When HfTiO4 (Pbcn) is measured, the density is 7.21 g/cm³. PBE gives HfTiO4 [P-4m2] a mass density of 7.470 g/cc, a mean distance to the closest neighbouring atom of 1.988 Å, a lattice parameter along the a axis of 3.507 Å, a lattice constant c of 5.248 Å and an average nearest-neighbor distance at the 4-coordinate Ti site of 1.962 Å.